According to HISS, Ga on Hf's site near the interface of amorphous HfO2 on amorphous InGa3Zn2O8 (6.1 Å into the amorphous HfO2 from interface 1, at a site bonded to 7 O) (remark: one site in one model; shallow levels aren't counted; includes a wider rearrangement of the stack; a charge that is stable in HSE06 wasn't tried in r2SCAN) has an equilibrium trap charge state with EF at Ev of a-InGa3Zn2O8 of 2 e and a charge state of lowest formation energy at the conduction band minimum of amorphous InGa3Zn2O8 of -1 e. At the HISS level, Ga on Al's site near the interface of amorphous Al2O3 on amorphous InGa3Zn2O8 (2.0 Å into the amorphous Al2O3 from interface 2, at a site bonded to 4 O) (remark: one site in one model; shallow levels aren't counted) shows an equilibrium trap charge state with EF at Ev of a-InGa3Zn2O8 of 1 e and a charge state of lowest formation energy at the conduction band minimum of amorphous InGa3Zn2O8 of 0.00 e.